{"formula": "Al2C2Nb3W", "sg": "P3m1", "case": "neutral native W interstitial (W_{i}), relative to the pure elements, supercell of 32 atoms", "xc": "TM", "remark": "doubtful: it includes the strain energy of another functional's geometry", "E_form [eV]": 3.21}
{"formula": "InAl5", "sg": "P4/mmm", "case": "neutral In-on-Al antisite (site 3 of 3), 54-atom cell, In-rich", "xc": "r²SCAN+D3(BJ)-ATM", "E_form [eV]": 0.51}
{"formula": "Cu3Ga6La2", "sg": "P31m", "case": "neutral antisite Cu on the Ga sublattice (Cu_{Ga}) (3-fold site), relative to the pure elements, supercell of 33 atoms", "xc": "PBEsol", "E_form [eV]": 1.00}
{"formula": "F2O9Pb2Ti4", "sg": "C2/m", "case": "neutral O-site vacancy (V_{O}) (site 3 of 5), relative to the pure elements, supercell of 34 atoms", "xc": "r²SCAN+rVV10", "E_form [eV]": 5.80}
{"formula": "Al4As8Ga3In", "sg": "Pm", "case": "neutral antisite As on the Ga sublattice (As_{Ga}) (site 1 of 3), relative to the pure elements, supercell of 32 atoms", "xc": "PET-OMat-S (machine-learned potential)", "E_form [eV]": 1.69}
{"formula": "BrTe2Tl5", "sg": "I4/mcm", "case": "neutral Tl-site vacancy (V_{Tl}) (12-fold site), relative to the pure elements, supercell of 32 atoms", "xc": "HSE06", "remark": "doubtful: it includes the strain energy of another functional's geometry", "E_form [eV]": 1.06}
{"formula": "NiO4S", "sg": "Cmcm", "case": "neutral S-site vacancy (V_{S}), relative to the pure elements, supercell of 48 atoms", "xc": "PBEsol", "remark": "not the ground state", "E_form [eV]": 7.71}
{"formula": "In3Se2", "sg": "R-3m", "case": "neutral Ar interstitial, 35-atom cell, In-rich", "xc": "PBEsol", "E_form [eV]": 2.17}
{"formula": "As3Ga7P2Sb2", "sg": "P1", "case": "neutral As-site vacancy (V_{As}) (site 3 of 3), relative to the pure elements, supercell of 28 atoms", "xc": "LDA", "remark": "doubtful: it includes the strain energy of another functional's geometry", "E_form [eV]": 3.11}
{"formula": "Ca4MgSn3", "sg": "C2/c", "case": "neutral Mg-site vacancy (V_{Mg}), relative to the pure elements, supercell of 32 atoms", "xc": "r²SCAN", "remark": "doubtful: it includes the strain energy of another functional's geometry", "E_form [eV]": 1.92}
{"formula": "InLaOY2", "sg": "P4/mmm", "case": "neutral native O interstitial (O_{i}), relative to the pure elements, supercell of 30 atoms", "xc": "PBEsol", "E_form [eV]": -4.37}
{"formula": "BeF3Rb", "sg": "P2_12_12_1", "case": "neutral F-site vacancy (V_{F}) (site 1 of 3), relative to the pure elements, supercell of 40 atoms", "xc": "HSE06", "E_form [eV]": 7.13}
{"formula": "As5In7Sb2", "sg": "Cm", "case": "neutral F in an interstitial position (F_{i}), relative to the pure elements, supercell of 42 atoms", "xc": "SevenNet-0 (machine-learned potential)", "E_form [eV]": -2.58}
{"formula": "AlTa2W", "sg": "P4/mmm", "case": "neutral antisite Ta on the W sublattice (Ta_{W}), relative to the pure elements, supercell of 32 atoms", "xc": "LDA", "remark": "doubtful: it includes the strain energy of another functional's geometry", "E_form [eV]": -0.15}
{"formula": "InPd8Sn2", "sg": "Immm", "case": "neutral Sn-site vacancy (V_{Sn}), relative to the pure elements, supercell of 33 atoms", "xc": "HSE06", "remark": "doubtful: it includes the strain energy of another functional's geometry", "E_form [eV]": 3.74}
{"formula": "Ba3O5V", "sg": "I4/mcm", "case": "neutral native Ba interstitial (Ba_{i}), relative to the pure elements, supercell of 36 atoms", "xc": "r²SCAN", "E_form [eV]": 4.35}
{"formula": "AlPd5Pt2", "sg": "Pbam", "case": "neutral Pd-site vacancy (V_{Pd}) (site 3 of 3), relative to the pure elements, supercell of 32 atoms", "xc": "SCAN+rVV10", "remark": "doubtful: it includes the strain energy of another functional's geometry", "E_form [eV]": 1.59}
{"formula": "Co4Ni2Ru", "sg": "I4mm", "case": "neutral Co-site vacancy (V_{Co}) (next to 4 Co, 4 Ni and 4 Ru), relative to the pure elements, supercell of 35 atoms", "xc": "MACE-MPA-0 (machine-learned potential)", "E_form [eV]": 1.64}
{"formula": "Ga3PtRu2", "sg": "P4/mmm", "case": "neutral Pt-site vacancy (V_{Pt}), relative to the pure elements, supercell of 24 atoms", "xc": "r²SCAN", "E_form [eV]": 1.17}
{"formula": "AgAuZr2", "sg": "P4mm", "case": "neutral C in an interstitial position (C_{i}), relative to the pure elements, supercell of 32 atoms", "xc": "r²SCAN", "E_form [eV]": 0.51}
{"formula": "C7Hf2Zr5", "sg": "R-3m", "case": "neutral C-site vacancy (V_{C}) (site 2 of 4), relative to the pure elements, supercell of 42 atoms", "xc": "PBEsol", "E_form [eV]": 0.92}
{"formula": "SrTa2Nb2O6", "sg": "P4/mmm", "case": "neutral O vacancy (2-fold site), 33-atom cell, from the pure elements", "xc": "SevenNet-0 (machine-learned potential)", "E_form [eV]": 5.08}
{"formula": "GaMg6Sn", "sg": "P4/mmm", "case": "neutral antisite Ga on the Mg sublattice (Ga_{Mg}) (next to 8 Mg and 4 Sn), relative to the pure elements, supercell of 32 atoms", "xc": "r²SCAN+D3(BJ)", "E_form [eV]": 0.25}
{"formula": "CdIn4MgO8", "sg": "C2/m", "case": "neutral native O interstitial (O_{i}), relative to the pure elements, supercell of 28 atoms", "xc": "vdW-DF-cx", "remark": "doubtful: it includes the strain energy of another functional's geometry", "E_form [eV]": 1.31}